DFT results

With DFT-PBEsol, we obtain for the Y-Ag-Cd compound Y2AgCd (space group P4/mmm) (under biaxial strain of +2.4% in the (001) plane) a mean atomic volume of 24.4 Å^3/atom. Calculations on RuPdP (space group F-43m) with DFT-HSE06 yield a mean atomic volume of 14.0 Å^3/atom. Calculations on Y3AgPd2Si2Ge (space group Amm2) (uniaxial [100] strain of +2%) with SevenNet-0 (machine-learned potential) yield a mean atomic volume of 19.7 Å^3/atom. With MACE-MPA-0 (machine-learned potential), we obtain for TaMoSi2C4 (space group P3m1) a mean atomic volume of 12.1 Å^3/atom.